First-principles data

With r²SCAN+rVV10, we obtain for Ba$_{4}$AgGa$_{5}$Se$_{12}$ in P-4 a shear modulus of 16 GPa and a Young's modulus of 43 GPa.
With r2SCAN meta-GGA, we obtain for LiMg$_{2}$Hf$_{9}$N$_{12}$ in P-3m1 a shear modulus of 191 GPa and a Young's modulus of 460 GPa.
With r2SCAN meta-GGA, we obtain for Zn$_{5}$Al$_{4}$S$_{11}$ in P1 a shear modulus of 32 GPa and a Young's modulus of 80 GPa.
With r2SCAN meta-GGA, we obtain for CaHf(BO3)2 in R-3 a shear modulus of 62 GPa and a Young's modulus of 159 GPa.
With r2SCAN meta-GGA, we obtain for NiCu$_{12}$Ga$_{3}$ in Im-3m a shear modulus of 44 GPa and a Young's modulus of 120 GPa.
With r2SCAN meta-GGA, we obtain for TaNbO$_{4}$ in C2/m a shear modulus of 64 GPa and a Young's modulus of 172 GPa.
Calculations on Th$_{2}$CSe in R-3m with r²SCAN+rVV10 yield a shear modulus of 64 GPa and a Young's modulus of 164 GPa.
Calculations on Mo$_{3}$Te$_{3}$S in R-3 with r2SCAN meta-GGA yield a shear modulus of 12 GPa and a Young's modulus of 32 GPa.
With r2SCAN meta-GGA, we obtain for Zr$_{3}$AlGe$_{2}$Si$_{3}$ in Cmcm a shear modulus of 91 GPa and a Young's modulus of 219 GPa.
With r2SCAN meta-GGA, we obtain for NaAgBeSiS$_{4}$ in C222$_{1}$ a shear modulus of 19 GPa and a Young's modulus of 50 GPa.
Calculations on EuTa7O19 in P-6c2 with r2SCAN meta-GGA yield a shear modulus of 49 GPa and a Young's modulus of 135 GPa.
Calculations on Sc$_{6}$V$_{26}$C$_{27}$ in Pm-3m with r2SCAN meta-GGA yield a shear modulus of 167 GPa and a Young's modulus of 407 GPa.
With r2SCAN meta-GGA, we obtain for Ba$_{3}$Si$_{2}$O$_{7}$ in P2$_{1}$/c a shear modulus of 29 GPa and a Young's modulus of 75 GPa.
With r2SCAN meta-GGA, we obtain for SrBe2N2 in P4/mbm a shear modulus of 70 GPa and a Young's modulus of 174 GPa.
With r²SCAN+rVV10, we obtain for NaBa$_{2}$LaPt$_{2}$Zn$_{2}$C$_{12}$ in P-3m1 a shear modulus of 59 GPa and a Young's modulus of 150 GPa.
Calculations on K$_{3}$Zn$_{2}$TaTe$_{6}$ in I4/mcm with r²SCAN+rVV10 yield a shear modulus of 14 GPa and a Young's modulus of 35 GPa.
Calculations on Pt$_{2}$BiSb in Pmma with r²SCAN+rVV10 yield a shear modulus of 34 GPa and a Young's modulus of 93 GPa.
With r2SCAN meta-GGA, we obtain for KBaZrTaO6 in P4/nmm a shear modulus of 108 GPa and a Young's modulus of 269 GPa.
Calculations on SrUPt$_{2}$ in Pmmn with r2SCAN meta-GGA yield a shear modulus of 29 GPa and a Young's modulus of 76 GPa.
Calculations on RbKSn2O3 in R-3m with r²SCAN+rVV10 yield a shear modulus of 24 GPa and a Young's modulus of 58 GPa.
Calculations on (As$_{4}$S$_{6}$)(S$_{8}$)$_{3}$ in P1 with r²SCAN+D4 yield a shear modulus of 3 GPa and a Young's modulus of 9 GPa.
Calculations on Cu$_{29}$Se$_{16}$ in P1 with r2SCAN meta-GGA yield a shear modulus of 9 GPa and a Young's modulus of 25 GPa.
Calculations on PbGeO$_{4}$ in I4$_{1}$/a with r²SCAN+rVV10 yield a shear modulus of 52 GPa and a Young's modulus of 141 GPa.
With r²SCAN+rVV10, we obtain for Th13O14Te12 in I4/mmm a shear modulus of 51 GPa and a Young's modulus of 127 GPa.
Calculations on Ba2Ca2Ni13 in R-3m with r2SCAN meta-GGA yield a shear modulus of 13 GPa and a Young's modulus of 35 GPa.
With r2SCAN meta-GGA, we obtain for LiTl$_{3}$Ag$_{2}$Mg$_{2}$Hg$_{2}$S$_{10}$ in C222 a shear modulus of 15 GPa and a Young's modulus of 42 GPa.
With r2SCAN meta-GGA, we obtain for TaMnFeSi in F-43m a shear modulus of 155 GPa and a Young's modulus of 390 GPa.
With r2SCAN meta-GGA, we obtain for Fe$_{2}$NiSb$_{2}$ in C2/m a shear modulus of 42 GPa and a Young's modulus of 109 GPa.
With r2SCAN meta-GGA, we obtain for SrZr$_{2}$CN$_{2}$ in P-3m1 a shear modulus of 132 GPa and a Young's modulus of 319 GPa.
With r²SCAN+rVV10, we obtain for LiMgAl$_{2}$SbTe$_{3}$ in Cm a shear modulus of 17 GPa and a Young's modulus of 45 GPa.
With r²SCAN+U, we obtain for RaNiP$_{2}$O$_{7}$ in P2$_{1}$/c a shear modulus of 36 GPa and a Young's modulus of 90 GPa.
With r2SCAN meta-GGA, we obtain for Li$_{4}$Sr$_{2}$CaSi$_{2}$N$_{6}$ in C2/m a shear modulus of 69 GPa and a Young's modulus of 164 GPa.